Simulation summary

yttrium-doped Hf<sub>0.5</sub>Zr<sub>0.5</sub>O<sub>2</sub> in the polar Pca2_1 phase, Y on 6.25% of cation sites with compensating V_O on 1.56% of O sites, (111) epitaxial film, biaxial strain of -2%, alloy modelled by one Hf<sub>15</sub>Zr<sub>15</sub>Y<sub>2</sub>O<sub>63</sub> SQS, spatially uniform switching where the spacer layers turn polar and the polar layers turn into spacers
functional: LDA
remark: the same calculation in r2SCAN+rVV10 missed its lab check; real films switch at far lower fields
intrinsic coercive field from the path's steepest slope (forward): 8.1 MV/cm
intrinsic coercive field from the path's steepest slope (backward): 6.0 MV/cm

zinc-blende GaP [F-43m], interstitial Cr
functional: DD-RSH-CAM
remark: a lower state may be missing; a charge may not be stable; this method missed its lab check
highest stable charge: 2 e

a-InGaZnO<sub>4</sub> obtained at a quenching rate of 270 K ps⁻¹, O atom (bonded to 1 Ga and 2 Zn; to 2 Ga and 2 Zn without the defect; 3.41 Å from the defect) at an O vacancy holding two H (charge +2; as one H on metal and a hydroxyl; the missing O was bonded to 1 In, 1 Ga and 2 Zn; nearest metals Ga at 1.8 Å, In at 2.1 Å, Zn at 2.4 Å, Zn at 2.5 Å and In at 3.5 Å)
functional: LAK on r²SCAN geometries
remark: such values missed their lab check; a learned potential made the glass
quadrupole coupling C_Q of ¹⁷O: -4.20 MHz

cubic MgO (210) slab model (rock salt, Fm-3m, 14 cation layers, no substrate), adsorbate-free
functional: one-shot HSE06 on r²SCAN+rVV10 orbitals and geometries
remark: not checked against measurements; the k-mesh can miss a band edge
ionisation energy (mean of both faces): 6.40 eV
electron affinity (mean of both faces): 1.65 eV
calculated band gap (counting any surface states): 4.8 eV

the gas-phase reaction GaCl2(NEt2) → GaCl2(NHEt) + C2H4
functional: ωB97M-V//PBE0-D3(BJ) in PySCF
remark: not checked against measurements
activation enthalpy at 298 K (one step): 305.7 kJ/mol

nickel disilicide [Fm-3m, no. 225], C<sub>i</sub>
functional: r²SCAN + defect scattering theory
remark: not checked against measurements; the real crystal may never be dilute in its defects
residual resistivity in the dilute limit: 23.1 μΩ cm per at.%

hydroxylated α-cristobalite SiO<sub>2</sub>(101) (single silanols, 4.9 OH/nm²), N atom (bonded to 2 C and Ga) of intact adsorbed Ga(NMe2)3, at a coverage of 0.61/nm²
functional: HSE06 ΔSCF on r²SCAN+rVV10 geometries
remark: not checked against measurements; at best metastable, as a reacted form is lower
core-level N 1s binding-energy shift (relative to N bonded to 2 C and Ga in gaseous Ga(NMe2)3): 0.13 eV

gas-phase dissociation GeMe(NH2)3⁺ → GeMe(NH2)2⁺ + NH2
functional: ωB97M-V//ωB97X-D3(BJ)
remark: not checked against measurements
dissociation energy at 0 K: 1.23 eV

β-Si<sub>3</sub>N<sub>4</sub>(0001) surface with 6.0 NH<sub>2</sub> and 6.0 NH groups per nm², surface N atom (bonded to H and Si, and to C of the adsorbate; accepting an H bond from N, donating an H bond to N; level with the adsorbate-free surface's top heavy atom) beside reacted CH2 (turned into CH3 (with H from the slab, on N)), at a coverage of 0.67/nm²
functional: r²SCAN ΔSCF on r²SCAN+rVV10 geometries
remark: its lab check passed, but had no case like this; other products may be lower
core-level N 1s binding energy (from the vacuum level of the adsorbate-free surface, calibrated to one measured line): 401.88 eV
core-level N 1s binding-energy shift (relative to the substrate's own line): 1.46 eV
initial-state part of the N 1s shift (relative to the substrate's own line): 0.72 eV
final-state (screening) part of the N 1s shift (relative to the substrate's own line): 0.74 eV

sinoite (disilicon dinitride oxide), Mg<sub>i</sub>
functional: r2SCAN
distance from the Mg atom to its nearest neighbour, O (charge 0): 1.91 Å

a-Al<sub>2</sub>O<sub>3</sub> with an OH site density of 7.2 sites/nm², trimethylgallium adsorbed on a full inhibitor layer of aniline (bound by aniline + OH* → C6H6N* + H2O; 4.5 per nm²), less one molecule per cell,, 1.11 nm² slab cell, gas phase at 10 Pa
functional: transition-state theory on optB88-vdW//r²SCAN+rVV10
remark: not checked against measurements; one patch of a glass that a learned potential made; the slab has a lower form; with estimated vibrations
log10 of the equilibrium fractional coverage by the intact molecule, ignoring reactions (250 °C): -3.0

tantalum nitride [Fm-3m, no. 225], randomly located tantalum vacancy defects (V_Ta), defect-to-lattice-site ratio 12.0:100, corresponding to 24% of the tantalum positions
functional: r²SCAN on PBEsol geometries
remark: the perfect host distorts too
rough share of the projected density of states at the Fermi level (on Ta): 83 %
rough share of the projected density of states at the Fermi level (on N): 17 %

MIM structure with a monoclinic ZrO<sub>2</sub>(010) dielectric, TiN(001) electrodes and 5.5 × 10¹⁴ cm⁻² of excess O, Ti atom (bonded to 3 O at 1.91 to 2.05 Å and 3 N at 1.97 to 2.21 Å; bonded to the added N; 0.9 Å outside the electrode's outer plane) at interstitial N (0.7 Å outside the electrode's outer plane) in a stack
functional: r2SCAN
remark: one small model of the interface; includes a wider rearrangement of the stack
Bader charge of Ti (ground state): 2.19 e

L12 Al3Li(111) with one adsorbed C atom per cell, 111 Å² surface cell
functional: PBEsol + Boltzmann transport
remark: the same calculation in r2SCAN missed its lab check on pure metals
diffuseness 1 - p of electron scattering (share of drift momentum lost, 0 if specular): 0.785
added resistivity times thickness per surface of a thick film: 11.11 μΩ cm nm
diffuse-scattering cross-section per defect: 11.1 Å²
rise in resistivity times thickness over the clean surface's, scaled to one defect per nm²: 1.56 μΩ cm nm

the reaction CHCHCH(O)CHCCC* + O* → CCHCH(O)CHCCC* + OH* on Ru(10-11)
functional: r²SCAN+rVV10//rev-vdW-DF2
remark: the same calculation in rev-vdW-DF2 missed its lab check; a much lower path may exist
activation barrier from the separately adsorbed reactants: 1.76 eV

isolated Co adatom on Co(0001) with 0.25 ML of Au substituted into the surface layer
functional: transition-state theory on r²SCAN+rVV10 with RPBE's prefactor
remark: not checked against measurements; the added element's arrangement is assumed
rate per path of hopping in the easiest direction (25 °C): 2400 s⁻¹
rate per path of hopping in the easiest direction (100 °C): 180000 s⁻¹
rate per path of hopping in the easiest direction (250 °C): 2.3e+07 s⁻¹
rate per path of hopping in the easiest direction (400 °C): 3.5e+08 s⁻¹